First-principles data

intact Hf–O bond near the amorphous HfO2/amorphous In3GaZn2O8 interface, 1.7 Å into the amorphous HfO2 from interface 1, total charge 0, reaction: among the atoms of Hf-O + H2, a step that breaks Zn-O and H-H and forms In-H, Zn-O and O-H
functional: r²SCAN
remark: one path at one site in one model; a more direct path may be much lower; not checked against measurements
forward reaction barrier: 0.36 eV
E_TS − E_FS: 0.47 eV

Mo (Im-3m), unsupported nanowire of diameter 1.01 nm with its axis along [100], made, 16 atoms per period
functional: RPBE on rescaled r2SCAN geometries
remark: not checked against measurements
formation energy per atom relative to the parent bulk crystal at 0 K: 1.096 eV per atom
excess energy normalized by the nominal surface area at 0 K: 2.78 J/m²

reactant complex of the gas-phase protolysis Ir(acac)(cod) + N2H4 → Ir(NH2NH)(cod) + Hacac, singlet; Hacac: acetylacetone (enol), acac: acetylacetonate, cod: 1,5-cyclooctadiene
functional: PBE0-D3(BJ)//ωB97X-D3(BJ)
remark: not checked against measurements
ΔH(298 K) relative to separated reactants: -17.3 kJ mol⁻¹

amorphous Ga-Zn-O with Ga:Zn = 1:5, O atom (neighbours Ga at 1.88 Å (which has 4 O), Zn at 1.98 Å (4 O), Zn at 2.01 Å (5 O); 2.98 Å from the defect) at an O vacancy holding one H (charge +1; as H on metal; the missing O was bonded to 2 Ga and 1 Zn; nearest metals Ga at 1.7 Å, Zn at 1.8 Å, Ga at 3.0 Å, Zn at 3.5 Å and Zn at 3.5 Å)
functional: r2SCAN ΔSCF
remark: not checked against measurements; a learned potential made the glass; includes a lasting rearrangement of the glass; without the cell's charged background, about 0.2 eV higher per unit of positive charge
O 1s BE shift vs. mean O BE of the defect-free film: -0.51 eV

gas-phase reaction RuO4 + B(OH)(OSiH3)2 → RuO3(OB(OSiH3)2)(OH), second reactant: a molecular model of boron's hydroxyl; surface modeled: silica
functional: transition-state theory with Eckart tunneling on PBE0-D3(BJ)//ωB97X-D3(BJ)
remark: not checked against measurements
log₁₀[k_∞(100 °C)/(cm³ molec⁻¹ s⁻¹)]: -30.9
log₁₀[k_∞(200 °C)/(cm³ molec⁻¹ s⁻¹)]: -27.5
log₁₀[k_∞(300 °C)/(cm³ molec⁻¹ s⁻¹)]: -25.2
log₁₀[k_∞(400 °C)/(cm³ molec⁻¹ s⁻¹)]: -23.6

amorphous InGaZnO4 of low density (5.53 g/cm³), O atom (bonded to 2 In and 1 Ga; 3.34 Å from the defect) at an O vacancy holding two H (charge +2; as one H on metal and a hydroxyl; the missing O was bonded to 1 In and 2 Ga; nearest metals Ga at 1.7 Å, In at 2.2 Å, Ga at 2.5 Å, Zn at 3.0 Å and Ga at 3.5 Å)
functional: r²SCAN
remark: such values missed their lab check; a learned potential made the glass
¹⁷O NMR quadrupolar coupling parameter C_Q: 4.42 MHz
EFG asymmetry parameter η: 0.65

Si0.5Ge0.5(100)-(2×1) surface, each dimer atom capped by one H, etch step (*Ge)2(*SiH)GeH + H2O(g) → (*Ge)2(*SiH)Ge(OH) + H2(g) (H2O replacing H), surface area of 1.22 nm² per cell
functional: RPBE//r2SCAN+rVV10
remark: r2SCAN+rVV10 missed its lab check on barriers; one random arrangement of the alloy
E_a from the adsorbed state: 1.61 eV
transition state energy with respect to the separated reactants: 1.70 eV
reverse reaction barrier with the products still adsorbed: 1.51 eV
overall energy barrier, desorption included (largest energy rise from any state to any later state): 1.70 eV

gas-phase dissociative ionization e⁻ + SnCl2(NEt2) → SnCl2 + NEt2⁺ (rearranged) + 2 e⁻
functional: B2GP-PLYP-D3(BJ)//ωB97X-D3(BJ)
remark: not checked against measurements
thermochemical threshold at 0 K: 6.15 eV

L12 Al3Sc(111) / 6 atomic planes of rock-salt TiN(001) / L12 Al3Sc(111) junction, bottom to top, 3:10:3 surface-cell matching, strain up to 2.3%, close-packed rows parallel, leads aligned
functional: r²SCAN
remark: an idealized interface
interlayer separation d (lower Al3Sc/TiN): 2.56 Å
smallest aluminum-nitrogen distance between the lower Al3Sc and the TiN: 2.09 Å
smallest aluminum-titanium distance between the lower Al3Sc and the TiN: 2.81 Å
smallest scandium-nitrogen distance between the lower Al3Sc and the TiN: 2.35 Å
smallest scandium-titanium distance between the lower Al3Sc and the TiN: 3.03 Å

amorphous In-Ga-Zn oxide (In:Ga:Zn = 2:1:1), O atom (bonded to 2 In and 2 Ga at 1.85 to 2.43 Å), defect-free, quenched sample 7
functional: HSE06 on r2SCAN geometries
remark: such values missed their lab check; a learned potential made the glass
¹⁷O NMR quadrupolar coupling parameter C_Q: -3.41 MHz

rhombohedral AlF3, Cr atom occupying an Al lattice site (Cr_Al)
functional: r2SCAN with HSE06 band edges
remark: a further charge may be stable; this method missed its lab check
q_min (lowest stable charge state): -1 e

(111) surface of iridium with 25% of its fcc hollows occupied by oxygen in a 2×2 superstructure, C atom (bonded to H and 2 C, and to Ir of the surface; C-C 1.49 to 1.54 Å, C-surface Ir 2.10 Å) of intact adsorbed pyrrole, adsorbed at a surface density of 0.98 × 10¹⁴ per cm²
functional: PBEsol ΔSCF on r2SCAN+rVV10 geometries
remark: its lab check passed, but had no case like this; a bond of the surface opens
Fermi-referenced C 1s XPS binding energy calibrated to a single measured peak: 283.81 eV

Ru (P6_3/mmc), vacancy-mediated jump of one Rh solute atom into an adjacent vacant Ru site, d = 2.64 Å, Δ(x, y, z) = (0.33, 0.67, 0.5) in fractional coordinates
functional: PBEsol + a wind-force scattering model
remark: the same calculation in r2SCAN missed its lab check; its sign is often wrong in transition metals
electromigration wind-force coefficient K, Z*_wind × ρ, with j parallel to the jump vector (negative = force in the direction of electron flow): 53 μΩ-cm

clean (110) surface of tungsten, reaction Zr(NMe2)4 → Zr(NMe2)3* + NMe2* (Zr(NMe2)4 = tetrakis(dimethylamido)zirconium) at a full inhibitor layer of acetic acid (bound by AcOH → C2H3O2* + ½ H2; 7.4 per nm²), less one molecule per cell,, supercell area 1.48 nm², p_gas = 10 Pa
functional: transition-state theory on r2SCAN+rVV10
remark: not checked against measurements; a higher saddle may lie on the way; from a constrained structure, not a true saddle; the inhibitors move aside, over an unknown barrier; the product can fall back, so it assumes a further step that takes 1 s; with estimated vibrations
base-10 logarithm of the per-site net rate in s⁻¹ at 150 °C, assuming no competing reactions: -33.7
base-10 logarithm of the per-site net rate in s⁻¹ at 250 °C, assuming no competing reactions: -29.0
base-10 logarithm of the per-site net rate in s⁻¹ at 350 °C, assuming no competing reactions: -27.5

Cl2 adsorbed on the clean TiN(100) surface, coverage 0.86 per nm², reacted: split into 2 × Cl (on Ti), 1 Cl-Cl bond opened
functional: rev-vdW-DF2
remark: the same calculation in r2SCAN+rVV10 missed its lab check
reactive chemisorption energy, gas-phase reference (negative = exothermic): -4.95 eV

NbPtSi (Pnma), r2SCAN structure, axes b < a < c
functional: LAK
ballistic conductance per unit area across the (001) plane: 0.408 ×10¹⁵ S/m²
ballistic conductance per unit area across the (100) plane: 0.320 ×10¹⁵ S/m²
ballistic conductance per unit area across the (010) plane: 0.420 ×10¹⁵ S/m²
ballistic conductance per unit area across the (110) plane: 0.389 ×10¹⁵ S/m²
ballistic conductance per unit area across the (101) plane: 0.362 ×10¹⁵ S/m²
ballistic conductance per unit area across the (011) plane: 0.398 ×10¹⁵ S/m²

amorphous SiO2, one H2O molecule, at one cell's lowest site, centred 2.69 Å from the nearest atom of the undisturbed glass, closest contact H to O 2.06 Å
functional: r2SCAN+rVV10
remark: not checked against measurements; a learned potential made the glass
solution energy E_sol (gas-phase reference, negative = bound): -0.49 eV
vibrational zero-point contribution to the solution energy E_sol: 0.07 eV

amorphous In-Ga-Zn oxide (In:Ga:Zn = 4:2:3), In atom (bonded to 5 O; 3.96 Å from the defect) at an O vacancy holding one H (charge -1; as H on metal; the missing O was bonded to 2 In and 1 Ga; nearest metals In at 1.9 Å, In at 2.1 Å, Ga at 2.9 Å, In at 3.1 Å and Ga at 3.2 Å)
functional: r²SCAN
remark: such values missed their lab check, which had only other elements; a learned potential made the glass; it may ionize in a larger cell; metals trap two of the electrons, and in HSE06 such forms are almost never as stable as charge +1; includes a lasting rearrangement of the glass; the sign means little, as η is near 1
¹¹⁵In quadrupolar coupling constant C_Q: 151 MHz
EFG asymmetry parameter η: 0.90

the aqueous cleavage of the Al-O bond of [Al(OH)3-OSi(OH)3]⁻ (a cluster model of a silicate of Al) by water, 3 further explicit waters, in pure water, hydrolysis
functional: ωB97M-V/C-PCM//B3LYP-D4
remark: this method missed its lab check; includes the metal's uptake of water; the metal may hold too few waters; forms with a further bridge, which can be much lower, were left out
Gibbs energy change ΔG for forming the prereaction complex from the separated reactants at 25 °C: -6.9 kJ mol⁻¹
Gibbs energy of the transition state relative to the separated reactants (Al-O breaks and 2 H transfers, 25 °C): 63.1 kJ/mol
Gibbs energy ΔG of the post-reactive complex relative to the reactants at infinite separation (25 °C): 12.2 kJ mol⁻¹

polar orthorhombic ZrO2 (space group Pca2_1) with 12.5% of the cations replaced by Gd and 12.5% by Nb, σ = 0, one Zr24Gd4Nb4O64 SQS supercell, coherent polarization reversal with polar/spacer layer exchange
functional: r2SCAN+rVV10
average anion displacement relative to the cations: 0.560 Å
average dynamical charge per anion along the switching path: -1.98 e

the product complex of the gas-phase protolysis Pt(MeCp)(CH3)3 + N2H4 → Pt(NH2NH)(CH3)3 + MeCpH, singlet; MeCpH: 1-methylcyclopentadiene
functional: ωB97X-D3(BJ)
r_H–C (bond formed during the reaction): 1.10 Å
hydrogen-carbon bond order from Mayer analysis for the bond that the reaction forms: 0.90

In-Ga-Zn oxide (amorphous, 3:2:1 metal atomic ratio), O atom (bonded to 2 In, 1 Ga and 1 Zn; 3.28 Å from the defect) at an O vacancy (charge +2; the missing O was bonded to 2 In and 2 Ga; nearest metals In at 2.2 Å, Ga at 2.2 Å, Ga at 2.3 Å, In at 2.4 Å and In at 3.0 Å)
functional: HSE06 on r2SCAN geometries
remark: such values missed their lab check; a learned potential made the glass; includes a lasting rearrangement of the glass; the sign means little, as η is near 1
¹⁷O NMR quadrupolar coupling parameter C_Q: 2.37 MHz

two-atom system of uncharged V and Cu in free space, lowest unrestricted SCF solution located
functional: scalar-relativistic CCSD(T)
remark: unlike r2SCAN's
net number of unpaired electrons at 0.5 Å: 0.00

the gas-phase dissociation AlOF → AlO + F
functional: ωB97M-V//ωB97X-D3(BJ)
remark: not checked against measurements
dissociation energy at 0 K: 5.88 eV